Within r2SCAN, Hf2HgN in Cmcm is found to have a mass density of 14.60 g/cm3, a formation energy with respect to competing phases of 30 meV per atom, a crystal binding energy relative to isolated atoms of 5.54 eV atom⁻¹ and a D(EF) of 0.39 per eV per atom.
monoclinic Li12 Pa3 Pt1 Se16 in C2 was studied in r2SCAN, where its mass density equals 5.35 g/cm3, its formation energy with respect to competing phases equals 46 meV per atom and its crystal binding energy relative to isolated atoms equals 3.97 eV atom⁻¹.
Within r2SCAN+rVV10, La4As3Se in I4/mmm is found to have a mass density of 6.14 g/cm3, a formation energy with respect to competing phases of 1 meV per atom, a crystal binding energy relative to isolated atoms of 5.59 eV atom⁻¹ and a D(EF) of 0.25 per eV per atom.
Ca3Pt2Zn in Pnma was studied in r2SCAN, where its mass density equals 6.68 g/cm3, its formation energy with respect to competing phases equals 32 meV per atom, its crystal binding energy relative to isolated atoms equals 3.99 eV atom⁻¹ and its D(EF) equals 0.38 per eV per atom.
InSbSe in P21/m was studied in r2SCAN+rVV10, where its mass density equals 5.97 g/cm3 and its crystal binding energy relative to isolated atoms equals 3.16 eV atom⁻¹.
Ni2GeO4 in Fd-3m was studied in r2SCAN+U, where its mass density equals 6.03 g/cm3 and its formation energy with respect to competing phases equals -49 meV per atom.
Within r2SCAN, Sc2Ni3P4 in P-4m2 is found to have a mass density of 5.18 g/cm3, a formation energy with respect to competing phases of 11 meV per atom, a crystal binding energy relative to isolated atoms of 4.99 eV atom⁻¹ and a D(EF) of 0.31 per eV per atom.
In the lab, YC2 (I4/mmm) shows a density of 4.53 g/cm³ (tetragonal) and a cohesive energy of 6.81 eV per atom (tetragonal, atomization energy from thermochemical data at 298 K). tetragonal yttrium dicarbide in I4/mmm was studied in r2SCAN+rVV10, where its mass density equals 4.53 g/cm3, its formation energy with respect to competing phases equals 49 meV per atom, its crystal binding energy relative to isolated atoms equals 6.97 eV atom⁻¹ and its D(EF) equals 0.24 per eV per atom.
tetragonal In1 Ni2 Y2 in P4/mbm was studied in r2SCAN, where its mass density equals 6.82 g/cm3, its formation energy with respect to competing phases equals 35 meV per atom, its crystal binding energy relative to isolated atoms equals 4.49 eV atom⁻¹ and its D(EF) equals 0.64 per eV per atom.
Within r2SCAN, monoclinic Cd2V2O7 (cadmium pyrovanadate) in C2/m is found to have a mass density of 4.71 g/cm3, a formation energy with respect to competing phases of -41 meV per atom and a crystal binding energy relative to isolated atoms of 5.02 eV atom⁻¹.
As measured, MgSiO3 (R-3) has a density of 3.8 g/cm³ (akimotoite). akimotoite (MgSiO3) in R-3 was studied in r2SCAN, where its mass density equals 3.81 g/cm3, its formation energy with respect to competing phases equals 109 meV per atom and its crystal binding energy relative to isolated atoms equals 5.94 eV atom⁻¹.
Within r2SCAN, hexagonal Al3 Cu2 Th1 in P6/mmm is found to have a mass density of 7.11 g/cm3, a formation energy with respect to competing phases of -8 meV per atom, a crystal binding energy relative to isolated atoms of 4.54 eV atom⁻¹ and a D(EF) of 0.35 per eV per atom.
When Ba2YCu4O8 (Cmmm) is measured, the density is 6.1 g/cm³. Within r2SCAN, orthorhombic Ba2YCu4O8 (Y-124) in Cmmm is found to have a mass density of 6.15 g/cm3, a formation energy with respect to competing phases of -9 meV per atom, a crystal binding energy relative to isolated atoms of 5.00 eV atom⁻¹ and a D(EF) of 0.15 per eV per atom.
Within r2SCAN+rVV10, monoclinic Al1 K1 Te2 in C2/c is found to have a mass density of 3.80 g/cm3, a formation energy with respect to competing phases of 10 meV per atom and a crystal binding energy relative to isolated atoms of 3.36 eV atom⁻¹.
monoclinic Sc5 Se6 in C2/m was studied in r2SCAN, where its mass density equals 4.82 g/cm3, its formation energy with respect to competing phases equals 22 meV per atom, its crystal binding energy relative to isolated atoms equals 5.13 eV atom⁻¹ and its D(EF) equals 0.38 per eV per atom.
hexagonal Ba5 O10 Ru2 in P6_3/mmc was studied in r2SCAN, where its mass density equals 6.31 g/cm3, its formation energy with respect to competing phases equals 9 meV per atom and its crystal binding energy relative to isolated atoms equals 5.36 eV atom⁻¹.
Within r2SCAN+rVV10, tetragonal Cd1 Li2 Se4 Si1 in I-42m is found to have a mass density of 4.15 g/cm3, a formation energy with respect to competing phases of 8 meV per atom and a crystal binding energy relative to isolated atoms of 3.47 eV atom⁻¹.
Within r2SCAN, orthorhombic Al9 Pd3 Tb2 in Cmcm is found to have a mass density of 6.16 g/cm3, a formation energy with respect to competing phases of 10 meV per atom and a D(EF) of 0.47 per eV per atom.
tetragonal NaDyW2O8 (sodium dysprosium double tungstate) in I-4 was studied in HSE06, where its mass density equals 7.41 g/cm3 and its formation energy with respect to competing phases equals -11 meV per atom.
Within r2SCAN, rhombohedral Ag2 Cr3 S8 Ta1 in R-3m is found to have a mass density of 4.97 g/cm3, a formation energy with respect to competing phases of 3 meV per atom and a crystal binding energy relative to isolated atoms of 4.30 eV atom⁻¹.
monoclinic In8 La1 Sc7 Se16 in C2/m was studied in r2SCAN, where its mass density equals 5.19 g/cm3, its formation energy with respect to competing phases equals 60 meV per atom and its crystal binding energy relative to isolated atoms equals 4.24 eV atom⁻¹.
Within r2SCAN+rVV10, ReCd7In16Ge8As32 in I-42m is found to have a mass density of 5.68 g/cm3, a formation energy with respect to competing phases of 55 meV per atom, a crystal binding energy relative to isolated atoms of 3.16 eV atom⁻¹ and a D(EF) of 0.11 per eV per atom.
vacancy-ordered double perovskite rubidium hexabromostannate(IV) was studied in r2SCAN, where its mass density equals 4.10 g/cm3, its formation energy with respect to competing phases equals -82 meV per atom and its crystal binding energy relative to isolated atoms equals 2.81 eV atom⁻¹.
triclinic Al16 Ba7 Hg1 O32 in P1 was studied in r2SCAN0, where its mass density equals 4.29 g/cm3 and its formation energy with respect to competing phases equals 21 meV per atom.